{"compound": "hexagonal YSi2(11-20)/GaAs(111)A, lattice match 3", "method": "r²SCAN+rVV10", "smallest cross-interface atomic separation [Å]": 2.58}
{"compound": "TiSe2(0001)/Nb2O5(001)", "method": "r²SCAN+rVV10", "smallest cross-interface atomic separation [Å]": 2.94, "interface dipole barrier [eV]": -0.0849}